Compound & Space group & Functional & Average electron effective mass [mₑ] \\
\hline
auric iodide (AuI$_3$) & P-1 & r2SCAN+rVV10 & 0.51 \\
Ag$_2$TcO$_2$F$_4$ & C2/m & r2SCAN & 1.10 \\